Simulation summary

We ran RPBE on a (100)-oriented surface of Sn9Pd6Zr5 in P2221, orthorhombic (slab: large) and found that its CO adsorption energy (RPBE) is -0.02 eV.
We ran RPBE on a (001)-oriented surface of TaZrYN2 in P4/nmm, tetragonal (slab: large) and found that its CO adsorption energy (RPBE) is -0.72 eV.